Simulation summary

r2SCAN+D3(BJ) predicts that a neutral C-on-Cu antisite in Cu2PtC6N8H6 (space group P-3m1) (69-atom cell) has a total magnetization of the cell of 1 μ_B and a maximum site-projected spin moment of 0.648 μ_B. DFT-PBEsol gives a neutral Zr-on-Pd antisite (Zr_Pd) in InPdZrLi (space group F-43m) (supercell of 32 atoms) (remark: doubtful: the moment doesn't fit the electron count, so bands are partly filled on this k-mesh) a total magnetization of the cell of 3.482 μ_B and a maximum site-projected spin moment of 0.805 μ_B. MS0 gives substitutional Ge on the N site (Ge_N) (site 3 of 4) in In3N2P (space group P1) (substituted fraction x = 1/8) (remark: doubtful) a total magnetization of the cell of 0.220 μ_B and a maximum site-projected spin moment of 0.063 μ_B. MS1 gives a neutral O-site vacancy (v_O) (1-fold site) in SrGeV2O8 (space group P-3) (supercell of 36 atoms) a total magnetization of the cell of 2 μ_B and a maximum site-projected spin moment of 1.254 μ_B. DFT-PBEsol gives In substituting for Hg in Mg3HgTe4 (space group P-43m) (1 in 4) (remark: doubtful) a total magnetization of the cell of 0.481 μ_B and a maximum site-projected spin moment of 0.090 μ_B. vdW-DF predicts that a neutral Ge-site vacancy (V_Ge) (site 1 of 2) in TiZrGe4O12 (space group C2) (supercell of 36 atoms) has a total magnetization of the cell of 2 μ_B and a maximum site-projected spin moment of 0.732 μ_B. DFT-PBEsol predicts that substitutional Sb on the W site (Sb_W) in calcium tungstate (space group C2/c) (substituted fraction x = 1/4) (remark: doubtful: it relaxed to a cell whose proportions differ from the given one's by over 8%) has a total magnetization of the cell of 1 μ_B and a maximum site-projected spin moment of 0.186 μ_B. DFT-PBEsol gives substitutional Ga on the Co site (Ga_Co) in ZnPtCoMn (space group F-43m) (substituted fraction x = 1/8) (remark: doubtful) a total magnetization of the cell of 34.89 μ_B. hybrid DFT (HSE06) predicts that a neutral Sb vacancy in LiAcSbH (space group P3m1) (32-atom cell) (remark: doubtful) has a total magnetization of the cell of 0.500 μ_B and a maximum site-projected spin moment of 0.020 μ_B. r2SCAN+D3(BJ)-ATM gives N substituting for O in SrIn2O4 (space group Fd-3m) (1 in 16) a total magnetization of the cell of 1 μ_B and a maximum site-projected spin moment of 0.746 μ_B. DFT (r2SCAN) predicts that a neutral Se-site vacancy (V_Se) in CoK5SeO2 (space group P4/mmm) (supercell of 36 atoms) has a total magnetization of the cell of 8 μ_B and a maximum site-projected spin moment of 1.758 μ_B. PBEsol+D3 gives a neutral Si-site vacancy (V_Si) (site 2 of 2) in SnGeSi2O8 (space group P2) (supercell of 24 atoms) a total magnetization of the cell of 4 μ_B and a maximum site-projected spin moment of 0.637 μ_B. DFT-PBEsol predicts that substitutional Mg on the Pt site (Mg_Pt) in Pt3Co (space group Pm-3m) (substituted fraction x = 1/24) (remark: doubtful) has a total magnetization of the cell of 21 μ_B. N12 gives substitutional Co on the Al site (Co_Al) in AlPt3 (space group I4/mcm) (substituted fraction x = 1/8) (remark: doubtful) a total magnetization of the cell of 3.322 μ_B. DFT-PBEsol gives the neutral F interstitial (F_i) in AlFeGd3S7 (space group P63) (supercell of 24 atoms) a total magnetization of the cell of 43 μ_B and a maximum site-projected spin moment of 6.902 μ_B. r2SCAN+rVV10 predicts that P substituting for Ni in NiTa2O6 (space group P42/mnm) (1 in 4) has a total magnetization of the cell of 5 μ_B and a maximum site-projected spin moment of 1.552 μ_B.